Computed values

Compound, Symmetry, System, Method, Remark, Result
gas-phase reaction AlMeCl2(PH3) → AlMeCl2 + PH3, -, -, a collision-limit estimate on r2SCAN-D4//PBE0-D3(BJ), not checked against measurements, upper-limit estimate of log10(k∞ / s⁻¹) at T = 200 °C 10.0; upper-limit estimate of log10(k∞ / s⁻¹) at T = 300 °C 11.2; upper-limit estimate of log10(k∞ / s⁻¹) at T = 400 °C 12.0
reaction of adsorbed Ta(NH2)Cl3 with adsorbed H to form adsorbed Ta(NH2)Cl2 and HCl on the N-terminated (10-11) surface of ε-TaN, -, -, rev-vdW-DF2, this method missed its lab check; the saddle is mainly another motion than the bond's breaking; a reactant or product has no intact minimum, barrier height from the separately adsorbed reactants 3.06 eV
the reaction Ru(cod)(CO)3* + O* → Ru(cod)(CO)2* + CO2* on Ru(0001), -, "cod: 1,5-cyclooctadiene", optB88-vdW//rev-vdW-DF2, this method puts whole depositions too far uphill; a ligand is bound by another atom than usual, reaction energy for separately adsorbed reactants and products 1.01 eV
one added water molecule (whole or as two hydroxyls) in amorphous In-Ga oxide (In:Ga = 2:1), -, "at a site beside a void where it rests at charge 0 as a whole molecule, with O bonded to In at 2.39 Å, Fermi level at the conduction band minimum, against water vapour", DFT (r2SCAN), "a learned potential made the glass; not checked against measurements, and a related check on crystals missed; without dispersion; one site in one model", "defect formation energy, q = 0 -0.69 eV"
the reaction CH3C(CH2)CH3* → CH3C(CH2)CH2* + H* on Al-terminated θ-CuAl2(001), -, -, RPBE//rev-vdW-DF2, -, activation barrier relative to the adsorbed reactant 1.02 eV; saddle-point energy with respect to the gaseous reactant 0.90 eV
Tl atom inserted into amorphous Si3N4, -, "charge state +3, EF at midgap, averaged over the lowest-energy site of each cell", r2SCAN+rVV10 on r2SCAN geometries, not checked against measurements; a learned potential made the glass; charge or spin leaves the guest in some cells; the guest binds to a flaw of the glass in some cells, solution energy with respect to elemental bulk Tl 5.24 eV; solution energy with a gas-phase Tl atom as reference 2.89 eV
YNi4Si, Cmmm, "(101) top surface, current along [10-1], single crystal with fully diffuse surfaces, with the a axis shorter than b", r2SCAN + a Boltzmann size-effect model, not checked against measurements; its bulk resistivity comes from a calculation that missed its lab check, square-wire resistivity at 295 K and 5 nm linewidth 45.6 μΩ·cm; square-wire resistivity at 295 K and 10 nm linewidth 31.4 μΩ·cm; square-wire resistivity at 295 K and 20 nm linewidth 24.2 μΩ·cm
isolated Fe⁰–Co⁰ atom pair, -, "lowest-energy state found, with respect to the isolated atoms", scalar-relativistic CCSD(T), not checked against measurements, interatomic potential at 0.25 Å 7590.5 eV; interatomic potential at 0.3 Å 4893.6 eV; interatomic potential at 0.35 Å 3329.3 eV; interatomic potential at 0.4 Å 2361.8 eV; interatomic potential at 0.45 Å 1628.8 eV; interatomic potential at 0.5 Å 1131.4 eV
"Si3N4 (amorphous, surface NH2: 4.3 nm⁻², surface NH: 4.3 nm⁻²)", -, "etch step (*N)2SiF2 + HF(g) → (*N)SiF3 + *NH (HF breaking the Si-N back bond, with a neighbouring group of the surface as the proton's relay; once the site has reacted with 1 HF), attack on the 1.73 Å bond of the Si with pre-reaction bonds to F (1.59, 1.60 Å) and N (1.72, 1.73 Å), in a cell of 1.16 nm²", r2SCAN+rVV10, "one patch of a glass that a learned potential made; one site of one small amorphous model; the surface is metastable, as it has a lower form", "energy of the highest occupied state of the initial slab, referenced to vacuum -5.00 eV; lowest unoccupied level of the slab relative to the vacuum level before reaction -1.09 eV"
3C-SiC (F-43m) containing 1.5×10²¹ cm⁻³ of substitutional Te_C (3.12% of the C sublattice), -, "periodic dopants in charge state q = 0, undoped lattice parameters from r2SCAN, w/o SOC", DFT (r2SCAN), the same calculation in HSE06 missed its lab check, calculated change in the gap between the host-like VBM and CBM on doping -0.267 eV
amorphous InGaZnO4 (a-InGaZnO4), -, "O atom (bonded to 1 In, 1 Ga and 1 Zn; to 1 In, 1 Ga and 2 Zn without the defect; 2.72 Å from the defect) at interstitial H (charge +1; as a hydroxyl; nearest metals Zn at 2.5 Å, In at 2.6 Å, Ga at 3.0 Å, In at 3.0 Å and In at 3.2 Å)", DFT (r2SCAN), such values missed their lab check; a learned potential made the glass; includes a lasting rearrangement of the glass, nuclear quadrupole coupling constant C_Q of ¹⁷O 5.86 MHz; EFG asymmetry parameter η 0.38
gas-phase reaction [CaBr2]2 → 2 CaBr2, -, -, a collision-limit estimate on PBE0-D3(BJ), not checked against measurements, upper-limit estimate of log10(k∞ / s⁻¹) at T = 200 °C -5.3; upper-limit estimate of log10(k∞ / s⁻¹) at T = 300 °C -1.3; upper-limit estimate of log10(k∞ / s⁻¹) at T = 400 °C 1.4
gas-phase reaction Rh(Me-amd)(cod) → Rh(Me-amd) + cod, -, "Me-amd: N,N'-dimethylacetamidinato, cod: 1,5-cyclooctadiene", r2SCAN-D4//PBE0-D3(BJ), not checked against measurements; a ground state's spin is unsure; the program warned about an electronic state, bond-breaking enthalpy at 298 K 402.8 kJ/mol
α-cristobalite SiO2(101) with a single-silanol density of 4.9 nm⁻², -, "band of the Si-O stretch of OH bonded to Si (mixed with the motion of the slab's own bonds; one mode per cell) at the reacting site before the step O-SiH2I* + H2O → O-SiH2(OH)* + HI (earlier: SiH2I2 binds at O-H and loses I as HI), in-plane cell area of 1.6 nm²", rev-vdW-DF2, -, average interatomic distance in the bonds that stretch 1.640 Å
amorphous phase of In-Ga-Zn-O with 2:2:1 cation stoichiometry, -, "Ga atom (neighbours O at 1.86, 1.88, 1.89, 2.02 and 2.08 Å; nearest metal Ga at 3.03 Å; 2.83 Å from the defect) at interstitial H (charge +1; as a hydroxyl; nearest metals Ga at 2.5 Å, In at 2.7 Å, Ga at 2.8 Å, Zn at 2.8 Å and In at 2.9 Å)", DFT (r2SCAN), "not checked against measurements; a learned potential made the glass; without the cell's charged background, about 0.2 eV higher per unit of positive charge; with the core hole its sign may differ", Ga 1s BE shift (initial state only) vs. mean Ga BE of the defect-free film 0.60 eV; initial-state chemical shift of the Ga 1s XPS binding energy from the same atom's defect-free value 0.44 eV
reaction cyclo[CH(SiCl)CHCHCHCH]* → cyclo[CH(Si)CHCHCHCH]* + Cl* on Si-terminated hexagonal MoSi2(10-11), -, -, harmonic transition-state theory on RPBE//rev-vdW-DF2, -, "log10 of the forward rate constant in s⁻¹ at 200 °C 9.1; log10 of the forward rate constant in s⁻¹ at 300 °C 9.7; log10 of the forward rate constant in s⁻¹ at 400 °C 10.1; log10 of the reverse rate constant in s⁻¹ at 300 °C, per site at unit coverages 7.0"